First-principles data

Y2RuIn [P4/mmm] / DFT (PBE) / average volume per atom 23 Å³/atom
RbLa<sub>2</sub>CuTeSe<sub>3</sub> [Cmcm], element: Rb / PBEsol, harmonic / PBEsol frequency of the lowest zone-center optical mode (imaginary given as negative) 31 1/cm / ω<sub>max</sub>(Γ) (PBEsol, no NAC) 206 1/cm / PBEsol-calculated frequency of the lowest-lying cell-doubling phonon (negative for an unstable mode) 19 1/cm / PBEsol minimum phonon frequency ω<sub>min</sub> (negative if imaginary, otherwise set to 0) 0 1/cm / PBEsol highest phonon frequency ω<sub>max</sub> 217 1/cm / mean vibrational frequency calculated with the PBEsol functional 109 1/cm
KInI<sub>2</sub> [R-3m] / DFT (r2SCAN) / ΔE<sub>f</sub> -1.1 eV per atom
Li2HgSnSe4 [I-42m] / DFT (r2SCAN) / average volume per atom 26 Å³/atom
KLi<sub>5</sub>Se<sub>3</sub> [Imm2] / r2SCAN, of the electrons alone / linear birefringence 0.016 / optical index n 1.984
KBiTi<sub>2</sub>O<sub>6</sub> [C2/m] / hybrid DFT (HSE06) / computed direct band gap 3.35 eV / ρ<sub>calc</sub> 4.32 g/cm^3 [measured: K0.5Bi0.5TiO3 (alloy, P4mm): optical gap 3.01 eV (ceramic, direct, UV-visible); K0.5Bi0.5TiO3 (alloy, tetragonal, P4mm): density 5.77 g/cm³ (ceramic, 298 K, X-ray density, powder XRD Rietveld)]
Ni<sub>2</sub>Si<sub>3</sub>P<sub>5</sub> [Imm2] / DFT (r2SCAN) / net spin moment 0.0 μB/atom
TiNb2 [Cmcm] / DFT (r2SCAN) / ρ<sub>calc</sub> 7.29 g/cm^3 / cohesive energy E<sub>c</sub> 5.81 eV per atom / density of states at the Fermi level 1.543 per eV per atom
AcGaGeO<sub>5</sub> [Pbam] / DFT (r2SCAN) / maximum eigenvalue of the hole effective-mass tensor 4.58 m₀ / splitting between the top two valence bands at the VBM 0.18 eV / smallest splitting between the lowest and next conduction bands near the conduction band minimum 2.07 eV / smallest separation ΔE<sub>min</sub> to the next band for near-edge hole states 0.03 eV / splitting between the spin-up and spin-down conduction band minima 0.00 eV / splitting between the spin-up and spin-down valence band maxima 0.00 eV
Ce<sub>2</sub>N<sub>2</sub>S [P-3m1] / DFT (r2SCAN) / K<sub>0</sub> 122 GPa
hafnium(IV) sulfide [R-3m] / r2SCAN, with polar phonons by Feynman's polaron / effective mass of the large electron polaron 0.743 m₀
Ge<sub>2</sub>TaSe<sub>4</sub> [P3m1] / DFT (r2SCAN) (remark: the magnetic order is undecided) / maximum local moment m<sub>max</sub> 0.42 μ_B / saturation magnetic polarisation J<sub>s</sub> 0.05 T / Fermi-level spin polarization magnitude 54 % / E(lowest non-FM order) − E(FM) 0.0 meV per magnetic atom
Ba<sub>2</sub>CaCl<sub>6</sub> [P-62m] / DFT (r2SCAN) / net spin moment 0.0 μB/atom
TiAs2O5 [Cc] / r2SCAN+rVV10 / ρ<sub>calc</sub> 3.25 g/cm^3 / cohesive energy E<sub>c</sub> 5.14 eV per atom
WOSCl<sub>6</sub> [C2] / hybrid DFT (HSE06) / computed band-gap energy 1.3 eV
dirhodium trioxide [Pbca] / DFT (r2SCAN) / ρ<sub>calc</sub> 8.13 g/cm^3 / energy relative to competing phases -33 meV/atom / cohesive energy E<sub>c</sub> 4.77 eV per atom [measured: density 8.19 g/cm³ (III, orthorhombic, X-ray density, metastable at room temperature, X-ray diffraction)]